Crystal & Space group & Functional & DOS at EF [per eV per atom] \\
\hline
tetragonal Ca₂Pt₃CuAl₄ & P4̄m2 & r2SCAN & 0.45 \\
hexagonal Y₂Fe₆Ge₃ & P6̄2m & r2SCAN & 0.55 \\
tetragonal Mg₆ZnCrO₈ & P4/mmm & r2SCAN+U & 0.060 \\
ScAgSn & P63mc & r2SCAN & 0.17 \\
monoclinic Zr₂Ta₄Al₃C₃ & C2/c & r2SCAN & 0.35 \\
orthorhombic Fe₅Co₃ & Immm & r2SCAN & 0.32 \\
Ni2PdCu & P4/mmm & r2SCAN & 0.74 \\
hexagonal Ti₆PdAs₂ & P6̄2m & r2SCAN & 0.81 \\